compound & symmetry & case & method & result \\
\hline
TaMo3Se6Te2 & P1 & - & HSE12s & density of states within about 0.4 eV of the Fermi level 0.314 states/eV per atom \\
In3Se2S2(1 1 0) slab & C2/m & 11.1-Å-thick slab & BEEF-vdW & density of states within about 0.2 eV of the Fermi level 0.255 states/eV per atom \\